Within TASK, an O vacancy near the interface of monoclinic-phase ZrO2(001) on an amorphous SiO2 layer (1.5 Å into the monoclinic ZrO2 from interface 1, at a site bonded to 3 Zr) (remark: one site in one model; shallow levels aren't counted; includes a wider rearrangement of the stack) is found to have a stable charge q for E_F at the VBM of monoclinic ZrO2 of 2 e and a q_stable (E_F at CBM of m-ZrO2) of -1 e.